First-principles data

We ran HSE06 ΔSCF on r²SCAN+rVV10 geometries on an F atom (bonded to Hf of the surface; one of 2 alike) of reacted NF3 (split into NO (with O from the slab, with no bond to the surface) and 3 × F (on Hf)) on amorphous HfO2 with 6.7 F per nm² (coverage 0.84 per nm²) (remark: its lab check passed, but had no case like this; one small patch, and a learned potential made the glass; the surface is metastable, as it has a lower form; other products may be lower) and found that its F 1s binding energy (referenced to the vacuum level of the adsorbate-free surface, calibrated to one measured line) is 689.93 eV.